| Formula | Space group | Case | Theory | Remark | Result |
|---|---|---|---|---|---|
| cubic MoSi | No. 221 | - | TM | - | volume 13.8 Å³ per atom |
| CuAu-ordered Ga<sub>2</sub>AsP | No. 115 | - | GGA-PBEsol | - | highest zone-centre vibration of the computed cell 344.2 cm⁻¹; energy of mixing from GaP and GaAs in the F-43m structure 7.898 meV/atom |
| chalcopyrite AgTlSe2 | I-42d | -1.5% biaxial strain in the (100) plane | r²SCAN | without LO-TO splitting | top optical phonon 176 cm⁻¹ |
| orthorhombic ScCo<sub>2</sub>BSi | No. 42 | - | r²SCAN | - | lattice constant a 5.113 Å; lattice constant b 5.115 Å; lattice constant c 8.871 Å; density 5.775 g/cm³; mean distance to the nearest neighbour 2.215 Å; mean distance from B to its 5 nearest neighbours 2.079 Å |
| B2 rhodium aluminide | No. 221 | uniaxially strained by -2% along [110] | vdW-DF-cx | - | volume 13.3 Å³ per atom |
| cubic MgRh<sub>2</sub>Zn | No. 225 | - | GGA-PBEsol | - | density of states within about 0.2 eV of the Fermi level 0.772 states/eV per atom; mean Fermi velocity 4.818 10⁵ m/s; Drude plasma energy (mean over directions) 6.740 eV; resistivity times mean free path, ρλ (mean over directions) 7.486 10⁻¹⁶ Ω m² |
| HgPb3S3Se | R3m | - | DFT-LDA | - | lowest optical phonon at the zone centre (negative if imaginary) 43.01 cm⁻¹ |
| tetragonal La<sub>4</sub>SnSe<sub>3</sub> | No. 139 | uniaxially strained by -0.8% along [100] | HSE | - | density of states within about 0.2 eV of the Fermi level 0.343 states/eV per atom; energy relative to the unstrained cell 0.954 meV/atom; uniaxial stress, positive in tension -1.276 GPa |
| triclinic Mg<sub>4</sub>Si<sub>3</sub>GeN<sub>8</sub> | No. 1 | uniaxially strained by -1.2% along [010] | HSE06+BSE | - | refractive index at 589 nm with excitons 2.202 |
| orthorhombic GaBiO<sub>4</sub> | No. 65 | shear strain of +4.5% between the [100] and [001] directions | r²SCAN | - | mean distance to the nearest neighbour 1.986 Å; shortest distance from Ga to its first shell of neighbours 1.969 Å; longest distance from Ga to its first shell of neighbours 2.057 Å |
| trigonal Cd<sub>3</sub>SSe<sub>2</sub> | No. 156 | - | HSE | - | computed smallest direct gap 1.617 eV |
| orthorhombic La<sub>2</sub>Ni<sub>8</sub>SiGe | No. 71 | - | PET-OMat-S (machine-learned potential) | - | transverse speed of sound in a polycrystal 2.566 km/s; elastic Debye temperature 350.4 K |
| cubic ScRuRhGa | No. 216 | - | HSE | - | computed band gap 0.00 eV |
| HfFeIrTl | F-43m | - | GGA-PBEsol | - | lowest optical phonon at the zone centre (negative if imaginary) 140.2 cm⁻¹ |
| NiSi2 | Fm-3m | - | rVV10 | - | lowest optical phonon at the zone centre (negative if imaginary) 292.3 cm⁻¹ |
| tetragonal LaCoAl<sub>5</sub> | No. 123 | P = 3 GPa | AM05 | - | density of states within about 0.2 eV of the Fermi level 0.270 states/eV per atom |